Computed values

Within PBEsol, a 6-atom Bi cluster on the hydroxylated α-Al2O3(0001) surface (bridging OH density 15.3 nm⁻²) (non-reacted adsorption configuration) (remark: the same calculation in r2SCAN+rVV10 missed its lab check; the flat form isn't level) is found to have an energy of the heaped or upright form less the flat-lying form of -1.69 eV.
An O atom (bonded to 2 In and 1 Ga; 3.44 Å from the defect) at interstitial H (charge -1; as a hydroxyl; nearest metals Ga at 2.3 Å, Ga at 2.5 Å, Ga at 2.6 Å, Zn at 2.6 Å and In at 2.6 Å) in amorphous mixed oxide of indium, gallium and zinc in the atomic proportions 2:1:2 was studied in HSE06 on r²SCAN geometries (remark: such values missed their lab check; a learned potential made the glass; metals trap two of the electrons, and in HSE06 such forms are almost never as stable as charge +1; includes a lasting rearrangement of the glass), where its quadrupole coupling C_Q of ¹⁷O equals 5.13 MHz.
An O atom (neighbours Ga at 1.83 Å (which has 4 O), Ga at 1.87 Å (4 O), Ga at 2.18 Å (6 O); 2.01 Å from the defect) at an O vacancy (charge +2; the missing O was bonded to 2 Ga and 1 Zn; nearest metals Zn at 1.6 Å, Ga at 2.2 Å, Ga at 2.6 Å, Zn at 3.2 Å and Ga at 3.3 Å) in a-Ga-Zn-O (cation ratio Ga:Zn = 1:1) was studied in LAK on r²SCAN geometries (remark: such values missed their lab check; a learned potential made the glass; includes a lasting rearrangement of the glass), where its quadrupole coupling C_Q of ¹⁷O equals 4.53 MHz and its field-gradient asymmetry η equals 0.77.
An In atom (bonded to 5 O; to 6 O without the defect; 2.92 Å from the defect) at interstitial H (charge -1; as H on metal; nearest metals Ga at 1.6 Å, Ga at 2.9 Å, In at 2.9 Å, In at 3.0 Å and Ga at 3.2 Å) in a-In-Ga-O (cation ratio In:Ga = 3:1) was studied in LAK on r²SCAN geometries (remark: such values missed their lab check, which had only other elements; a learned potential made the glass; usually not the lowest form at this charge), where its quadrupole coupling C_Q of ¹¹⁵In equals -183 MHz.
the reaction Sc(Me-amd)Cp2(g) + 3 AlH3(N(CH3)3)(g) → Al3Sc(s) + 30/11 CpH(g) + 24/11 N(CH3)3(g) + 31/11 HCN(g) + 89/11 H2(g) (Me-amd: N,N'-dimethylacetamidinate) was studied in CCSD(T) with measured sublimation enthalpies and rev-vdW-DF2's formation energy of the solid, where its reaction enthalpy at 298 K equals 7.96 eV.
substitutional Mg on the Ru site in amorphous Ru72B28 (site average) was studied in PBEsol on r²SCAN geometries (remark: the same calculation in r2SCAN missed its lab check; a learned potential made the glass; some hops differ from the host atom's; only 1 site gave a value; sites were chosen for an easy hop of the host's atom), where its activation energy of the vacancy hop relative to Ru's own (barrier difference less binding) equals -1.72 eV.
Within transition-state theory with Eckart tunneling on ωB97M-V//ωB97X-D3(BJ), the gas-phase reaction of (η5-C5H5)In with HI to form InI and C5H6 (remark: this method missed its lab check on rates) is found to have a log10 of the reaction probability per collision (100 °C, high-pressure limit) of -9.8, a log10 of the reaction probability per collision (200 °C, high-pressure limit) of -8.5, a log10 of the reaction probability per collision (300 °C, high-pressure limit) of -7.6 and a log10 of the reaction probability per collision (400 °C, high-pressure limit) of -7.0.
A Si atom (bonded to 3 O at 1.60 to 1.72 Å and 1 N at 1.73 Å; 1.5 Å from the defect's centre; 1.0 Å into the amorphous SiO2 from the interface at the N face (000-1) of GaN) at an O vacancy (charge +2; 1.7 Å into the amorphous SiO2 from the interface at the N face (000-1) of GaN) in a stack of SiO2 on polar GaN surfaces was studied in HSE06 ΔSCF (remark: atoms' shifts narrowly missed their lab check; one small model of the interface; atoms move off their sites; the frozen core made Si's shifts 12% too large in test molecules), where its core-level Si 2p binding-energy shift (relative to the same atom without the defect) equals 2.21 eV.
the aqueous cleavage of the Si-C bond of Si(OH)3-CH2Si(OH)3 (a cluster model of SiC or SiCO) by acid hydrolysis with H3O⁺ (3 further explicit waters, etchant at 1 mol/L, an alternative to the lowest path found, direct path with no adduct) was studied in PBE0-D3(BJ)/SMD//B3LYP-D4 (remark: this method missed its lab check; probably too high, as the hydronium must stay beside the bond), where its Gibbs energy barrier at 25 °C (largest rise from the reactants or any minimum reached first) equals 156.7 kJ/mol.
Within HSE06, tungsten substituting for hafnium next to an oxygen-site vacancy in monoclinic hafnium dioxide (space group P21/c, no. 14) (charge -2, spin 1, on the O site with 3 Hf at a mean 2.08 Å, about C1 symmetry, nucleus: Hf with 7 O at 2.04 to 2.25 Å, 3.83 Å from the atom with the most spin) (remark: the ground state is unsure) is found to have a net spin on the atom (in its Voronoi cell) of 0.005 electrons and a net d spin on the atom (in its PAW sphere) of 0.004 electrons.
Germanium interstitial migration in TiC (titanium monocarbide) (space group Fm-3m, no. 225) was studied in r2SCAN (remark: not checked against measurements), where its migration barrier (in all three dimensions) equals 3.65 eV, its solution energy at the highest saddle (against bulk Ge) equals 9.97 eV, its energy of the true interstitial above the lowest form, where it takes a host atom's site equals 1.43 eV and its migration barrier as a true interstitial, never resting on a host atom's site equals 2.23 eV.
Beryllium substituting for gallium next to oxygen substituting for arsenic in GaAs (gallium(III) arsenide) (charge -1, spin 1/2, about Cs symmetry, nucleus: Ga with 4 As at 2.44 to 2.46 Å, 4.06 Å from the atom with the most spin) was studied in PBEsol on HSE06 geometries (remark: this charge is never the stable one), where its net spin on the atom (in its Voronoi cell) equals 0.024 electrons.
An ordered monolayer of the carboxylic acid C19H38O2 (R-COOH → RCOO* + ½ H2, R = octadecyl) on bare TiN(100) surface (surface density 3.2 molecules per nm², 2 in each cell) was studied in rev-vdW-DF2 (remark: not checked against measurements), where its reaction energy per molecule (from the uncoated surface and the gas, negative if favourable) equals -3.61 eV, its reaction energy per area (from the uncoated surface and the gas, negative if favourable) equals -11.6 eV/nm² and its work function of the uncoated surface equals 3.19 eV.
Within r2SCAN, Ar bound to the Ru vacancy in RuSi (ruthenium monosilicide) (space group Pm-3m, no. 221) (remark: not checked against measurements; the small cell strains the interstitial, raising its energy) is found to have a log10 of the vacancies per host atom needed to trap half of the Ar (100 °C) of -61.8, a log10 of the vacancies per host atom needed to trap half of the Ar (400 °C) of -33.9 and a log10 of the vacancies per host atom needed to trap half of the Ar (800 °C) of -21.0.
Within LAK on r²SCAN geometries, an In atom (bonded to 5 O at 2.07 to 2.28 Å) in a-In-Ga-O (cation ratio In:Ga = 1:2) (melt-quench model no. 3, without defects) (remark: such values missed their lab check, which had only other elements; a learned potential made the glass) is found to have a quadrupole coupling C_Q of ¹¹⁵In of 324 MHz.
Within optB88-vdW//rev-vdW-DF2, Hf(NH2)I* → HfI* + NH2* on Hf/N-terminated HfN(100) (remark: this method puts whole depositions too far uphill) is found to have a reaction energy (each species adsorbed separately) of 1.36 eV.
an extra Sb atom in amorphous Zr41Si11N48 (relaxed from the largest voids, mean over sites) was studied in RPBE on r²SCAN geometries (remark: the same calculation in r2SCAN missed its lab check; a learned potential made the glass; single hops understate the barrier to diffusion), where its barrier of the easiest single hop equals 1.19 eV and its solution energy at the easiest hop's saddle (against bulk Sb) equals 2.19 eV.
the aqueous cleavage of the Ge-O bond of Ge(OH)3-OSiH3 (a cluster model of SiGe's oxide) by HF (2 further explicit waters, etchant at 1 mol/L, associative path) was studied in LC-ωPBE-D3(BJ)/SMD//B3LYP-D4 (remark: this method missed its lab check; the change with temperature is unreliable), where its log10 of the Eyring rate per bond in s⁻¹ (80 °C, 1 mol/L of etchant) equals 5.1.
Within harmonic transition-state theory on rev-vdW-DF2, the reaction Ru(PhEt)* → Ru* + PhEt* on Ru(10-11) (PhEt: ethylbenzene) (remark: this method missed its lab check on barriers; DFT didn't follow the whole path) is found to have a log10 of the forward rate constant in s⁻¹ (200 °C) of 2.6, a log10 of the forward rate constant in s⁻¹ (300 °C) of 4.4, a log10 of the forward rate constant in s⁻¹ (400 °C) of 5.6 and a log10 of the backward rate constant in s⁻¹ (300 °C, per site at unit coverages) of 0.4.
substitutional C on an O site with added H near the amorphous Al2O3/amorphous In3GaZn2O8 interface (d_int = 0.3 Å (in a-Al2O3, from interface #1)) was studied in r2SCAN (remark: one site in one model; includes a wider rearrangement of the stack; an unsure charge correction; the passivant doesn't stay bonded at the defect; not checked against measurements), where its passivation reaction energy (negative if exothermic) exchanging atoms with H2 molecules (Fermi level at mid-gap of amorphous In3GaZn2O8) equals -1.45 eV.
Within HSE06 ΔSCF on r²SCAN geometries, a vacancy of Al next to interstitial H in rhombohedral LaAlO3 (space group R-3c) (charge -2, atom: Al with 6 O at 1.81 to 1.93 Å, 3.8 Å from the defect) (remark: such values missed their lab check, which had only other elements) is found to have a core-level Al 2p binding-energy shift (relative to the perfect crystal) of -0.52 eV.
Within r²SCAN on HSE06 geometries, substitutional gold in diamond (carbon) (charge -1, spin 1, about C3v symmetry, nucleus: C with 4 C at 1.47 to 1.56 Å, 2.66 Å from the atom with the most spin, mean of 3 alike) (remark: in a test radical the isotropic part was over 25% off the all-electron value) is found to have an isotropic ¹³C hyperfine coupling a of -8.19 MHz and an axial ¹³C hyperfine coupling b (A∥ = a + 2b) of 0.37 MHz.
An ordered alloy with arsenic at a site fraction x = 1/16 on the tungsten sublattice of W (wolfram) (space group Im-3m, no. 229) (charge-neutral W15As cell with Pm-3m symmetry, uniaxial tensile loading along [100], all other stress components relaxed to zero) was studied in PBEsol (remark: not checked against measurements; earlier instabilities weren't tested), where its ideal tensile strength (first peak of the true stress) equals 23.7 GPa, its engineering tensile strain at the peak stress equals 12.5 % and its change in the ideal tensile strength from the pure host's equals -20.7 %.
Within ωB97M-V//ωB97X-D3(BJ), the gas-phase dissociative ionization e⁻ + BMe3(thf) → BMe3⁺ + THF + 2 e⁻ (thf: tetrahydrofuran) (remark: not checked against measurements) is found to have a thermochemical threshold energy at 0 K of 10.09 eV.
Within LAK on r²SCAN geometries, a Ga atom (bonded to 5 O at 1.81 to 2.24 Å) in amorphous mixed oxide of indium, gallium and zinc in the atomic proportions 2:1:3 (melt-quench model no. 5, without defects) (remark: such values missed their lab check; a learned potential made the glass) is found to have a quadrupole coupling C_Q of ⁷¹Ga of -28.7 MHz.
Within rev-vdW-DF2, an ordered monolayer of the amine C18H39N (R-NH2 → RNH2*, R = octadecyl) on adsorbate-free Rh(111) surface (surface density 4.02 molecules per nm², 1 in each cell) is found to have a number of gauche bonds in the tails of 0 per cell, a mean number of bonds to the surface of 1 per molecule and a bond length from the molecule's N to the surface's Rh of 2.15 Å.
Within LDA, P21/c monoclinic Hf0.5Zr0.5O2 with cation-site Ta (12.5%) and anion-site N (6.25%) (zero external stress, random alloy modelled by one Hf14Zr14Ta4O60N4 SQS) (remark: not checked against measurements) is found to have a calculated band gap (counting any defect levels) of 3.1 eV.
MoOCl4 adsorbed on Mo(110) already carrying 14.3 Al adatoms per square nanometre (A = 1.12 nm²) was studied in rev-vdW-DF2 (remark: it may split as it lands), where its shortest bond from adsorbate Mo to surface Al equals 2.60 Å, its shortest bond from adsorbate Cl to surface Al equals 2.32 Å, its shortest bond from adsorbate O to surface Al equals 1.88 Å, its longest Mo-Cl bond length within the adsorbate equals 2.57 Å and its Mo-O bond length within the adsorbate equals 1.99 Å.
Within transition-state theory on HSE06-D3(BJ)//r²SCAN+rVV10 with a ωB97M-V cluster correction, the etch step (*Ge)(*GeH)2Ge(OCH3) + HCl(g) → (*Ge)(*GeH)GeCl(OCH3) + *GeH2 (HCl breaking the Ge-Ge chain bond) on Ge(110), with one H on each top Ge atom (1.36 nm² cell) (remark: r2SCAN+rVV10 missed its lab check on barriers) is found to have a log10 of the rate of crossing the barrier in s⁻¹ (from the gas at 1 Torr, per free site, 25 °C) of -26.4, a log10 of the rate of crossing the barrier in s⁻¹ (from the gas at 1 Torr, per free site, 250 °C) of -13.8, a log10 of the rate of crossing the barrier in s⁻¹ (from the gas at 1 Torr, per free site, 600 °C) of -6.9, a log10 of the rate constant of crossing the barrier in s⁻¹ (from the adsorbed state, 25 °C) of -20.9, a log10 of the rate constant of crossing the barrier in s⁻¹ (from the adsorbed state, 250 °C) of -6.4 and a log10 of the rate constant of crossing the barrier in s⁻¹ (from the adsorbed state, 600 °C) of 1.3.
Within LC-ωPBE-D3(BJ)/SMD//B3LYP-D4, the aqueous cleavage of the Si-N bond of Si(NH2)2F-N(SiH3)2 (a cluster model of silicon nitride) by H3PO4 with H3O⁺ (3 further explicit waters, etchant at 1 mol/L, its parts already together, associative path) (remark: this method missed its lab check; no saddle was found, so a constrained structure stands in for it) is found to have a Gibbs energy of the first transition state relative to the separated reactants (Si-O forms, 25 °C) of -5.1 kJ/mol and a Gibbs energy of the third transition state relative to the separated reactants (Si-O forms, 25 °C) of -64.3 kJ/mol.
the aqueous cleavage of the Si-Si bond of Si(OH)3-Si(SiH3)(GeH3)2 (a cluster model of SiGe) by water (3 further explicit waters, in pure water, associative path) was studied in B3LYP-D4/C-PCM (remark: this method missed its lab check), where its Gibbs energy rise at 25 °C (between the two points that set ωB97M-V's barrier) equals 96.1 kJ/mol.
Within r²SCAN + one-dimensional multiphonon theory with HSE06 coupling, a silicon antisite on the nitrogen site next to a hydrogen interstitial in β-trisilicon tetranitride (space group P63/m, no. 176) (at the N site with 3 Si neighbors (average distance 1.73 Å), spin moment 0 μB in the +2 charge state and 1 μB in the +1 charge state, with the +1 charge state in a metastable structure) (remark: one charge is never the lowest (negative U); the pair isn't bound at some charges; other routes probably dominate; depends on where the coupling is taken; such values missed their lab check badly, and real capture can be far faster) is found to have a direct multiphonon capture cross-section at 300 K (electron capture at charge +2) of 6.9e-20 cm².